- NbAs (niobium monoarsenide) (space group No. 109), unsupported (100) film with a thickness of 0.69 nm, made, 4 layers of atoms, upper face decorated with ordered nitrogen adatoms (2.4 nm⁻²), J ∥ [001], T = 300 K: PBEsol + non-self-consistent spin-orbit coupling on rescaled r²SCAN geometries (remark: not checked against measurements; functionals differ widely on its moments; run without spin, though it may be magnetic) width-normalized ballistic conductance 0.903 G₀/nm, area-specific ballistic conductance G_bal/A 0.102 ×10¹⁵ S/m², conductance per unit cross section relative to bulk in the ballistic limit 5.07, bulk-normalized conductivity (CRTA, same τ as bulk) 1.45, ballistic conductance normalized to the clean-film value in the same crystallographic direction 0.445
- HfN (space group Fm-3m), free-standing 0.9 nm thick (100) film, 4 atomic layers, 300 K, current along [011]: PBEsol on rescaled r²SCAN geometries (remark: not checked against measurements) width-normalized ballistic conductance 12.9 G₀/nm, area-specific ballistic conductance G_bal/A 1.11 ×10¹⁵ S/m², conductance per unit cross section relative to bulk in the ballistic limit 0.949, bulk-normalized conductivity (CRTA, same τ as bulk) 0.739